DFT results

single N-for-O substitution in a low-density model of amorphous InGaZnO$_4$ at 4.75 g/cm³, O site, original bond lengths 1.83 Å (Ga), 2.10 Å (In), 2.21 Å (In)
functional: HSE06 (relaxed in HSE06)
remark: a learned potential made the glass; not checked against measurements, and a related check on crystals missed; one site in one model
correlation energy U: 1.13 eV

Ga replacing Hf near the interface of an amorphous HfO$_2$ layer on amorphous InGaZn$_4$O$_7$, a-HfO$_2$ side, 6.1 Å from interface 1, site with 7 O nearest neighbors
functional: DFT-HSE06
remark: one site in one model; includes a wider rearrangement of the stack; this method missed its lab check
disproportionation energy U_eff for 2 D^q → D^(q+1) + D^(q−1), q = 0: -0.82 eV

a Si dangling bond (backed by two C and one N) near the interface of nitrided SiO2 on 4H-SiC(11-20), 0.7 Å into the 4H-SiC from interface 1
functional: DFT-r2SCAN
remark: one site in one model; the same calculation in HSE06 failed its lab check
disproportionation energy U_eff for 2 D^q → D^(q+1) + D^(q−1), q = 0: 1.45 eV

interstitial H near the interface of monoclinic HfO2(001) on amorphous SiO2, 1.5 Å into the amorphous SiO2 from interface 1, bonded to 1 O at charge +1, bonded to 1 Hf + 1 Si at charge -1
functional: DFT-HSE06
remark: one site in one model; the H stays a proton, with its electrons on the stack's own atoms; this method missed its lab check
disproportionation energy U_eff for 2 D^q → D^(q+1) + D^(q−1), q = 0: -2.44 eV

amorphous indium gallium oxide (In:Ga = 2:1) with self-trapped holes forming a peroxide defect of charge +2, on atoms within a few Å of an O site at the VBM, initially bonded to Ga (1.86 Å), Ga (1.87 Å) and In (2.15 Å)
functional: DFT-HSE06
remark: a learned potential made the glass; not checked against measurements, and a related check on crystals missed; a single hole may be bound too weakly; one site in one model; includes a lasting rearrangement of the glass
correlation energy U: -0.86 eV

interstitial H near the a-Al$_2$O$_3$/a-In$_3$GaZn$_2$O$_8$ interface, depth of 0.2 Å in amorphous Al$_2$O$_3$ from interface 2, 1 O neighbor(s) in charge state +1, 1 Ga neighbor(s) in charge state -1
functional: HISS
remark: one site in one model; the H stays a proton, with its electrons on the stack's own atoms; its depth differs with its charge; the same calculation in HSE06 missed its lab check
disproportionation energy U_eff for 2 D^q → D^(q+1) + D^(q−1), q = 0: -2.58 eV

a-Ga$_2$O$_3$ with interstitial O, at the position where it settles into a peroxide moiety at charge 0, one O bridging Ga atoms at 1.86 and 2.16 Å, the other bridging Ga atoms at 1.90 and 2.16 Å
functional: DD-PBE0
remark: a learned potential made the glass; not checked against measurements, and a related check on crystals missed; a single hole may be bound too weakly; one site in one model
correlation energy U: -1.40 eV

nitrogen-on-oxygen substitutional defect in amorphous indium-gallium-zinc oxide (In:Ga:Zn molar ratio of 5:1:6), first coordination shell of the O site before defect formation: Zn 1.97 Å, In 2.05 Å, In 2.12 Å, Zn 2.33 Å
functional: DFT-r2SCAN
remark: a learned potential made the glass; not checked against measurements, and a related check on crystals missed; a single hole may be bound too weakly; one site in one model
correlation energy U: 0.06 eV

interstitial O in amorphous In-Ga-Zn oxide (In:Ga:Zn = 2:1:3), at a site where it rests at charge 0 as a peroxide ion, with O bonded to Zn at 1.90 Å, Zn at 2.05 Å, and O bonded to Zn at 2.08 Å, Zn at 2.12 Å, In at 2.14 Å
functional: DFT-r2SCAN
remark: a learned potential made the glass; not checked against measurements, and a related check on crystals missed; a single hole may be bound too weakly; one site in one model
correlation energy U: -0.10 eV

N dopant at the O site of amorphous In-Ga-O with cation ratio In:Ga = 1:2, O site, original bond lengths 1.78 Å (Ga), 2.05 Å (In), 2.12 Å (In)
functional: DFT-r2SCAN
remark: a learned potential made the glass; not checked against measurements, and a related check on crystals missed; a single hole may be bound too weakly; one site in one model; includes a lasting rearrangement of the glass; the holes would rather be in the valence band
correlation energy U: 1.58 eV

amorphous indium zinc oxide (In:Zn = 1:2 in atomic ratio) with interstitial oxygen, at a site where it rests at charge 0 as a peroxide ion, with O bonded to Zn at 1.95 Å, Zn at 2.30 Å, In at 2.31 Å, and O bonded to Zn at 1.93 Å, Zn at 2.11 Å, Zn at 2.41 Å
functional: DD-PBE0
remark: a learned potential made the glass; not checked against measurements, and a related check on crystals missed; a single hole may be bound too weakly; one site in one model
correlation energy U: -0.56 eV

Si dangling bond back-bonded to three Si atoms near the interface of a Si(001)/SiO$_2$/La-doped HfO$_2$ stack, 0.7 Å into the silicon from its upper (001) interface with SiO$_2$ (interface 1)
functional: DFT-r2SCAN
remark: one site in one model; the same calculation in HSE06 failed its lab check
disproportionation energy U_eff for 2 D^q → D^(q+1) + D^(q−1), q = 0: 0.74 eV

interstitial O in amorphous In-Ga-Zn oxide (In:Ga:Zn = 5:1:3), at a site where it rests at charge 0 as a peroxide ion, with O bonded to In at 2.15 Å, In at 2.15 Å, Ga at 2.33 Å, and O bonded to Ga at 1.91 Å, In at 2.51 Å
functional: HISS
remark: a learned potential made the glass; not checked against measurements, and a related check on crystals missed; a single hole may be bound too weakly; one site in one model
correlation energy U: -0.69 eV

amorphous indium gallium oxide (In:Ga = 1:5 in atomic ratio) with interstitial oxygen, at a site where it rests at charge 0 as a peroxide ion, with O bonded to Ga at 1.96 Å, Ga at 1.98 Å, and O bonded to In at 2.06 Å, In at 2.26 Å
functional: DFT-HSE06
remark: a learned potential made the glass; not checked against measurements, and a related check on crystals missed; a single hole may be bound too weakly; one site in one model
correlation energy U: -0.84 eV

interstitial H near the interface of SiO2 on Si0.5Ge0.5(001) strained to Si, 5.6 Å into the amorphous SiO2 from interface 1, bonded to 1 O at charge +1, bonded to 1 Si at charge -1
functional: DFT-HSE06
remark: one site in one model; its depth differs with its charge; this method missed its lab check
disproportionation energy U_eff for 2 D^q → D^(q+1) + D^(q−1), q = 0: -1.31 eV

an O vacancy near the interface of amorphous SiO2 on amorphous InGaZnO4 (model 2), 4.2 Å into the amorphous InGaZnO4 from interface 1, at a site bonded to 3 Ga
functional: HISS
remark: one site in one model; includes a wider rearrangement of the stack; not converged with the cell's size; a lower structure may be missing; the same calculation in HSE06 missed its lab check
disproportionation energy U_eff for 2 D^q → D^(q+1) + D^(q−1), q = +1: -1.19 eV

interstitial H near the interface of amorphous Al2O3 on amorphous InGa3Zn2O8, 1.3 Å into the amorphous InGa3Zn2O8 from interface 2, bonded to 1 O at charge +1, bonded to 1 Ga + 1 In at charge -1
functional: DFT-r2SCAN
remark: one site in one model; not converged with the cell's size; its depth differs with its charge; the same calculation in HSE06 missed its lab check
disproportionation energy U_eff for 2 D^q → D^(q+1) + D^(q−1), q = 0: -3.33 eV

nitrogen-on-oxygen substitutional defect in amorphous indium-gallium-zinc oxide (In:Ga:Zn molar ratio of 2:1:2), O site originally coordinated by Zn (2.01 Å) and three In (2.08, 2.19 and 2.24 Å)
functional: DFT-r2SCAN
remark: a learned potential made the glass; not checked against measurements, and a related check on crystals missed; a single hole may be bound too weakly; one site in one model
correlation energy U: -0.31 eV

N on O's site in amorphous In-Ga oxide (In:Ga = 3:1), mean over 3 sites with 1 In + 2 Ga around the replaced O
functional: DFT-HSE06
remark: a learned potential made the glass; not checked against measurements, and a related check on crystals missed; a single hole may be bound too weakly
correlation energy U: -0.57 eV

nitrogen-on-oxygen substitutional defect in amorphous indium-gallium-zinc oxide (In:Ga:Zn molar ratio of 10:1:1), site-averaged value
functional: DD-PBE0
remark: a learned potential made the glass; not checked against measurements, and a related check on crystals missed; a single hole may be bound too weakly
correlation energy U: 0.03 eV

N on O's site in amorphous In-Ga-Zn oxide (In:Ga:Zn = 3:1:2), at an O site originally bonded to In at 2.07 Å, In at 2.13 Å, In at 2.15 Å
functional: DFT-HSE06
remark: a learned potential made the glass; not checked against measurements, and a related check on crystals missed; a single hole may be bound too weakly; one site in one model; includes a lasting rearrangement of the glass
correlation energy U: 0.94 eV

nitrogen-on-oxygen substitutional defect in amorphous indium-gallium-zinc oxide (In:Ga:Zn molar ratio of 2:3:1), at the oxygen site bound to gallium at 1.85 and 2.02 Å and to indium at 2.09 Å before defect formation
functional: DFT-r2SCAN
remark: a learned potential made the glass; not checked against measurements, and a related check on crystals missed; a single hole may be bound too weakly; one site in one model; includes a lasting rearrangement of the glass
correlation energy U: -0.03 eV

interstitial H near the interface of Si3N4 on the polar faces of Al0.25Ga0.75N, 5.8 Å into the Al0.25Ga0.75N from interface 2, the N face, (000-1), of Al0.25Ga0.75N against Si3N4, bonded to 1 N at charge +1, bonded to 3 Al at charge -1
functional: TASK
remark: one site in one model; the H stays a proton, with its electrons on the stack's own atoms; its depth differs with its charge; the same calculation in HSE06 missed its lab check
disproportionation energy U_eff for 2 D^q → D^(q+1) + D^(q−1), q = 0: -3.10 eV

missing O atom near the interface of amorphous HfO$_2$ with amorphous InGaZnO$_4$, 2.7 Å from interface 1 in a-InGaZnO$_4$, coordinated by 1 Ga, 1 In and 1 Zn
functional: DFT-HSE06
remark: one site in one model; a lower structure may be missing; this method missed its lab check
disproportionation energy U_eff for 2 D^q → D^(q+1) + D^(q−1), q = +1: -0.54 eV

missing O atom near the interface of amorphous HfO$_2$ with amorphous Al$_2$O$_3$, 0.5 Å deep in the a-Al$_2$O$_3$ layer measured from interface 2, bonded to 2 Al and 1 Hf
functional: DFT-HSE06
remark: one site in one model; a nearby site is lower; a lower state of another sort isn't counted; not converged with the cell's size; a lower structure may be missing; this method missed its lab check
disproportionation energy U_eff for 2 D^q → D^(q+1) + D^(q−1), q = +1: -0.21 eV

interstitial H near the Si(001)/SiO$_2$ interface, 7.1 Å deep in the Si from interface 1, bonds to 2 Si at charge +1 vs. 1 Si at charge -1
functional: DFT-r2SCAN
remark: one site in one model; its depth differs with its charge; the same calculation in HSE06 missed its lab check
disproportionation energy U_eff for 2 D^q → D^(q+1) + D^(q−1), q = 0: -0.09 eV

interstitial O near the a-Al$_2$O$_3$/a-InGaZnO$_4$ interface, 2.3 Å into the amorphous Al2O3 from interface 1, bonded to 1 Al + 1 In + 1 O at charge +1, bonded to 2 Al + 1 In at charge -2
functional: HISS
remark: one site in one model; includes a wider rearrangement of the stack; the defect moves or rebonds away from this site; not converged with the cell's size; the same calculation in HSE06 missed its lab check
disproportionation energy U_eff for 2 D^q → D^(q+1) + D^(q−1), q = 0: 0.81 eV
disproportionation energy U_eff for 2 D^q → D^(q+1) + D^(q−1), q = -1: -0.59 eV

nitrogen-on-oxygen substitutional defect in In$_2$O$_3$ (amorphous), O site originally coordinated by four In atoms at 2.12, 2.13, 2.26 and 2.36 Å
functional: DFT-HSE06
remark: a learned potential made the glass; not checked against measurements, and a related check on crystals missed; a single hole may be bound too weakly; one site in one model
correlation energy U: -0.33 eV

interstitial O$_2$ in amorphous In-Zn-O (In:Zn = 1:3), site beside a cavity, triplet O$_2$ when q = 0, no metal–O bond at either end
functional: DFT-HSE06
remark: a learned potential made the glass; not checked against measurements, and a related check on crystals missed; one site in one model
correlation energy U: -0.07 eV

N on O's site in amorphous In-Ga-Zn oxide (In:Ga:Zn = 3:1:1), at an O site originally bonded to Ga at 1.85 Å, Ga at 1.95 Å, In at 2.16 Å
functional: HISS
remark: a learned potential made the glass; not checked against measurements, and a related check on crystals missed; a single hole may be bound too weakly; one site in one model
correlation energy U: 0.49 eV

self-trapped holes (a peroxide at charge +2) in amorphous In-Ga-Zn oxide (In:Ga:Zn = 4:1:1), on atoms within a few Å of an O site at the top of the valence band, originally bonded to Ga at 1.83 Å, Zn at 1.94 Å, Zn at 2.10 Å, In at 2.17 Å
functional: HSE06 (relaxed in HSE06)
remark: a learned potential made the glass; not checked against measurements, and a related check on crystals missed; one site in one model; includes a lasting rearrangement of the glass; a lower form of another sort isn't counted
correlation energy U: -0.94 eV

As dangling bond with one As, one Ga and one In back-bond near the Al$_2$O$_3$/As-terminated In$_{0.5}$Ga$_{0.5}$As(001) interface, interface 1 (Al$_2$O$_3$ on the upper As-terminated In$_{0.5}$Ga$_{0.5}$As(001) face), 0.9 Å into the In$_{0.5}$Ga$_{0.5}$As
functional: DFT-r2SCAN
remark: one site in one model; a lower electronic state wasn't relaxed; the carrier is trapped on other atoms nearby; the same calculation in HSE06 failed its lab check on Si and SiC
disproportionation energy U_eff for 2 D^q → D^(q+1) + D^(q−1), q = 0: 0.37 eV